1. H-passivated Si(100)-2×1 with each dimer atom bonded to one H, reaction Si-H* + HfCpCl3 → Si-HfCl3* + CpH (HfCpCl3 = trichloro(cyclopentadienyl)hafnium), lateral cell area: 1.18 nm²: r2SCAN+rVV10 length of the new Hf-Si bond in the product 2.65 Å